First-principles data

At the r2SCAN level, ordered Mg0.5Cd0.25Zn0.25Te (Cm) (-1.5% uniaxial strain along [010]) shows a static dielectric constant ε_0 of 8.8.
At the r2SCAN level, Mg4Cd2TeSe5 (P1) (-1% uniaxial strain along [001]) shows a static dielectric constant ε_0 of 7.8.
At the PBEsol level, ordered Cs0.5Na0.5SnCl3 (R3) shows a static dielectric constant ε_0 of 21.0.
According to PBEsol, Rb3ClBr2 (P-3m1) has a static dielectric constant ε_0 of 5.3.
According to PBEsol, ordered In0.5Al2.5N2As (R3) (+2.4% biaxial strain in the (0001) plane) has a static dielectric constant ε_0 of 14.3.
According to PBEsol, Na2CdSnS4 (I-4) has a static dielectric constant ε_0 of 7.9.
According to PBEsol, LiRhSe2 (P-3m1) (remark: doubtful) has a static dielectric constant ε_0 of 25.7.
At the PBEsol level, ordered LiMg0.5Hg0.5F3 (R3) (+3% uniaxial strain along [0001], other dimensions held) shows a static dielectric constant ε_0 of 10.3.
At the SG4 level, CdSiBr6 (R-3) (remark: doubtful) shows a static dielectric constant ε_0 of 16.5.
According to r2SCAN+D3(BJ)-ATM, Li2RaGeSe4 (I-42m) has a static dielectric constant ε_0 of 9.0.
According to PBEsol, K2PbI4 (C2/m) has a static dielectric constant ε_0 of 11.3.
At the PBEsol level, ordered AgAlSe0.5S1.5 (C2) shows a static dielectric constant ε_0 of 8.7.
According to PBEsol, NaAlS2 (C2/c) has a static dielectric constant ε_0 of 8.3.
According to r2SCAN+D3(BJ), Al2SiO5 (Cmcm) has a static dielectric constant ε_0 of 11.0. Experimentally, Al2SiO5 (sillimanite, Pnma) has a static permittivity of 9.3.
According to r2SCAN, ScAgSe2 (R3m) (+3% uniaxial strain along [0001], other dimensions held) has a static dielectric constant ε_0 of 18.5.
According to PBEsol, Y2S3 (Fddd) has a static dielectric constant ε_0 of 15.6.
At the r2SCAN+D3(BJ) level, MgCdZn2Te4 (Amm2) shows a static dielectric constant ε_0 of 9.6.
At the r2SCAN level, ordered ZnGeP1.5Sb0.5 (C2) (remark: doubtful) shows a static dielectric constant ε_0 of 14.1.
According to PBEsol, CsRbLiRhBr6 (P3m1) (+1.5% biaxial strain in the (11-20) plane) has a static dielectric constant ε_0 of 8.4.
According to PBEsol, TiRuAl2 (F-43m) (+2.4% biaxial strain in the (001) plane) (remark: doubtful) has a static dielectric constant ε_0 of 62.7.
At the r2SCAN level, monoclinic Ba2BiTaO6 (-1% uniaxial strain along [001]) shows a static dielectric constant ε_0 of 101.3.
According to r2SCAN, SrCaSn3O8 (Cm) has a static dielectric constant ε_0 of 9.0.
At the PBEsol level, FrKF2 (R-3m) (-1.2% biaxial strain in the (0001) plane) shows a static dielectric constant ε_0 of 8.8.
At the r2SCAN level, Ra3Sr2CaSe3Te3 (Cm) shows a static dielectric constant ε_0 of 11.9.